{"compound": "fluorinated α-Al2O3(0001), with 15.3 bridging F per nm²", "system": "recoil ejection of F from the surface, kick along the outward normal to the F atom, which has 2 F-Al bonds to the surface and is outermost, 1.37 nm² cell at 0 K", "method": "r2SCAN molecular dynamics", "remark": "not checked against measurements", "estimated residual outward kinetic energy of F after escape, for a recoil energy of 9.357 eV [eV]": 0.17, "estimated residual outward kinetic energy of F after escape, for a recoil energy of 9.872 eV [eV]": 0.70, "estimated residual outward kinetic energy of F after escape, for a recoil energy of 11.29 eV [eV]": 2.09}
{"compound": "initially bare Cu(111), then modified (added F: 1.5 per nm²)", "system": "recoil ejection of F from the surface, kick along the outward normal to the F atom, which has 3 F-Cu bonds to the surface and is outermost, 0.66 nm² cell at 0 K", "method": "r2SCAN molecular dynamics", "remark": "not checked against measurements; may be off, as the trajectory didn't conserve energy well; the fragment may still share charge with the slab where its flight was stopped", "estimated residual outward kinetic energy of F after escape, for a recoil energy of 4.365 eV [eV]": 0.12}
{"compound": "F/TiN(100) at a coverage of 1.4 atoms/nm² on the initially bare surface", "system": "recoil ejection of F from the surface, kick along the outward normal to the F atom, which has 1 F-Ti bond to the surface and is outermost, 0.71 nm² cell at 0 K", "method": "r2SCAN molecular dynamics", "remark": "not checked against measurements; the fragment may still share charge with the slab where its flight was stopped", "estimated residual outward kinetic energy of F after escape, for a recoil energy of 6.416 eV [eV]": 0.20}
{"compound": "slab of Si(100)-(2×1) with each dimer atom capped by one Cl and 1.7 caps per nm² subsequently exchanged for F", "system": "recoil ejection of F from the surface, kick along the outward normal to the F atom, which has 1 F-Si bond to the surface and lies 0.44 Å below the highest atom, 1.18 nm² cell at 0 K", "method": "r2SCAN molecular dynamics", "remark": "not checked against measurements", "estimated residual outward kinetic energy of F after escape, for a recoil energy of 6.889 eV [eV]": 0.22, "estimated residual outward kinetic energy of F after escape, for a recoil energy of 8.357 eV [eV]": 1.94}
{"compound": "fluorinated monoclinic ZrO2(001), with 7.5 bridging F per nm²", "system": "recoil ejection of F from the surface, kick along the outward normal to the F atom, which has 2 F-Zr bonds to the surface and is outermost, 1.07 nm² cell at 0 K", "method": "r2SCAN molecular dynamics", "remark": "not checked against measurements", "estimated residual outward kinetic energy of F after escape, for a recoil energy of 10.14 eV [eV]": 2.28}
{"compound": "rearranged form of fluorinated β-Ga2O3(010), with terminal F and bridging F", "system": "recoil ejection of F from the surface, kick along the outward normal to the F atom, which has 1 F-Ga bond to the surface and is outermost, 1.37 nm² cell at 0 K", "method": "r2SCAN molecular dynamics", "remark": "not checked against measurements", "estimated residual outward kinetic energy of F after escape, for a recoil energy of 5.731 eV [eV]": 0.18, "estimated residual outward kinetic energy of F after escape, for a recoil energy of 7.527 eV [eV]": 2.11}